Simulation summary

Within MACE-MPA-0 (machine-learned potential), CoNiCu2 in I-4m2 (remark: without LO-TO splitting) is found to have a highest-frequency Γ mode without LO–TO splitting of 244 cm⁻¹.
HCdOF in Pnma was studied in r²SCAN (remark: without LO-TO splitting), where its highest-frequency Γ mode without LO–TO splitting equals 3670 cm⁻¹.